With r²SCAN, we obtain for Cr2MnRu (space group Pmmm, orthorhombic) a magnetic moment per atom of 0.8 μB per atom. With r²SCAN+U, we obtain for CoIn2O4 (space group Fd-3m) a pressure coefficient of the band gap dE_g/dP of 9.0 meV/GPa, a calculated band gap volume deformation potential of -1.42 eV, a calculated direct band gap deformation potential ∂Eg,dir/∂ln V of -1.42 eV, a log-log slope of magnetic moment versus volume of 0.03 and a bulk modulus of 157 GPa. Calculations on Cs2Na3H5 (space group C2/m, monoclinic) with r²SCAN yield an electron effective mass of 0.58 m0. With r²SCAN, we obtain for FeNi (space group Fd-3m, cubic) a local magnetic moment on Fe of 2.92 μ_B and a local magnetic moment on Ni of 0.77 μ_B. In experiments on Fe0.5Ni0.5 (alloy, Fm-3m), the ordered moment is 2.6 μB (for Fe, neutron diffraction and magnetometry) and the ordered moment is 0.67 μB (for Ni, neutron diffraction and magnetometry). With r²SCAN+rVV10, we obtain for the Mössbauer hyperfine parameters of 121Sb in Pb2SbI (space group R-3m, rhombohedral) a δIS (Sb, rel. to InSb) of 0.14 mm/s, a Sb quadrupole interaction eQV_zz of 2.34 mm/s, an electric field gradient Vzz at Sb of -5.33 ×10²¹ V/m² and a η of the EFG at Sb of 0.00. With r²SCAN, we obtain for Y6CoRh2 (space group P21/c, monoclinic) a plasma frequency of 1.79 eV, an rms Fermi velocity ⟨v_F²⟩^(1/2) of 2.01 ×10⁵ m/s, a figure of merit ρ0λ of 34.4 ×10⁻¹⁶ Ω m², a smallest principal plasma frequency of 1.63 eV, a largest principal plasma frequency of 1.98 eV and a best-axis ρλ of 29.4 ×10⁻¹⁶ Ω m². With r²SCAN, we obtain for LaTi2Ir2 (space group I4/mmm, tetragonal) a DOS at the Fermi level of 0.96 per eV per atom. Calculations on ScPtGaSi (space group C2/m, monoclinic) with r²SCAN yield a formation energy per atom of -0.9 eV per atom.